Simulation summary

the gas-phase reaction Ni(dmap)2 → Ni(dmap)(CH3) + CH3N(CH3)CH2CHO, dmap: 1-dimethylamino-2-propoxide by CCSD(T)//PBE0-D3(BJ) (remark: not checked against measurements; a ground state's spin is unsure) => reaction enthalpy at 298 K 274.3 kJ/mol
metathesis reaction RhCl(PF3)2 + SiH2Cl2 → RhH(PF3)2 + SiHCl3 in the gas phase by CCSD(T)//ωB97X-D3(BJ) (remark: not checked against measurements) => reaction enthalpy at 298 K 8.3 kJ/mol
gas-phase reaction Cu(Me-amd) + H2O → Cu(OH) + HMe-amd, Me-amd: N,N'-dimethylacetamidinato by r2SCAN-D4//PBE0-D3(BJ) (remark: not checked against measurements) => reaction enthalpy at 298 K 36.4 kJ/mol
gas-phase protolysis CoCp(CO)2 + HI → CoI(CO)2 + CpH by PBE0-D3(BJ)//ωB97X-D3(BJ) (remark: the same calculation in ωB97M-V missed its lab check on transition metals' reaction enthalpies) => reaction enthalpy at 298 K 13.0 kJ/mol
the gas-phase reaction Hf(MeCp)2(CH3)2 + SiH3OH → Hf(OSiH3)(MeCp)(CH3)2 + MeCpH, second reactant: a molecular model of a lone silanol, in its smallest model; surface modeled: silica; MeCpH: 1-methylcyclopentadiene by r2SCAN-D4//ωB97X-D3(BJ) (remark: not checked against measurements) => reaction enthalpy at 298 K -16.3 kJ/mol
gas-phase reaction IrBr3 + NH3 → IrBr2(NH2) + HBr by r2SCAN-D4//PBE0-D3(BJ) (remark: not checked against measurements; a ground state's spin is unsure) => reaction enthalpy at 298 K 28.1 kJ/mol
gas-phase reaction CH3C(CH2)CCH → CH2CCCH + CH3 by rev-vdW-DF2//PBE0-D3(BJ) => reaction enthalpy at 298 K 354.6 kJ/mol
gas-phase reaction FeCp2 + NH3 → FeCp(NH2) + CpH by ωB97M-V//PBE0-D3(BJ) (remark: not checked against measurements; unsure, as CCSD(T) disagrees) => reaction enthalpy at 298 K 157.6 kJ/mol, Gibbs energy of reaction at 298 K and 1 bar 124 kJ/mol, Gibbs energy of reaction at 500 K and 1 bar 101 kJ/mol, Gibbs energy of reaction at 700 K and 1 bar 79 kJ/mol
gas-phase reaction Si(CH3)3(OC(CF3)(CHC(CF3)(O))) → Si(CH3)3(OC(CF3)(CHCO)) + CF3 by RPBE//PBE0-D3(BJ) (remark: not checked against measurements) => reaction enthalpy at 298 K 272.2 kJ/mol
the gas-phase ligand exchange NbF5 + BH3 → NbHF4 + BH2F by PBE0-D3(BJ)//ωB97X-D3(BJ) (remark: not checked against measurements) => reaction enthalpy at 298 K 9.1 kJ/mol
gas-phase reaction Ga(tBu)Cl2 → GaHCl2 + Me2C=CH2 by r2SCAN-D4//PBE0-D3(BJ) (remark: not checked against measurements) => reaction enthalpy at 298 K 102.0 kJ/mol
gas-phase reaction Ga(OMe)3 + H2O → Ga(OH)(OMe)2 + MeOH by ωB97M-V//PBE0-D3(BJ) (remark: not checked against measurements) => reaction enthalpy at 298 K -3.3 kJ/mol, Gibbs energy of reaction at 298 K and 1 bar -8 kJ/mol, Gibbs energy of reaction at 500 K and 1 bar -13 kJ/mol, Gibbs energy of reaction at 700 K and 1 bar -19 kJ/mol
the gas-phase reaction ZnCl(NHMe) → ZnHCl + HN=CH2 by ωB97M(2)//PBE0-D3(BJ) (remark: not checked against measurements) => reaction enthalpy at 298 K 106.0 kJ/mol
the gas-phase reaction SiH3(NiPr2) + HF → SiH2F(NiPr2) + H2 by ωB97M-V//PBE0-D3(BJ) => reaction enthalpy at 298 K -145.6 kJ/mol, Gibbs energy of reaction at 298 K and 1 bar -136 kJ/mol, Gibbs energy of reaction at 500 K and 1 bar -130 kJ/mol, Gibbs energy of reaction at 700 K and 1 bar -124 kJ/mol
ligand-exchange channel of the gas-phase TiCl4 + SiH3N(CH3)2 reaction leading to Ti(N(CH3)2)Cl3 + SiH3Cl by r2SCAN-D4//ωB97X-D3(BJ) (remark: not checked against measurements) => reaction enthalpy at 298 K -11.3 kJ/mol
the gas-phase reaction Si(CH3)2(N(CH3)2)2 + Si(O)(OSiH3)2 → Si(CH3)2(N(CH3)2)(OSi(OSiH3)2(N(CH3)2)), second reactant: a molecular model of a silanone, which is an Si=O; surface modeled: silica by PBE0-D3(BJ)//ωB97X-D3(BJ) (remark: not checked against measurements) => reaction enthalpy at 298 K -339.4 kJ/mol